DFT results

When a Zn atom (bonded to 4 O; 3.81 Å from the defect) at an O vacancy (charge 0; the missing O was bonded to 2 In and 2 Zn; nearest metals In at 1.4 Å, Zn at 1.8 Å, In at 2.4 Å, Zn at 2.8 Å and In at 3.8 Å) in amorphous InGaZnO4 is calculated with LAK on r²SCAN geometries (remark: such values missed their lab check; a learned potential made the glass), the ⁶⁷Zn NQCC (C_Q) is 36.7 MHz.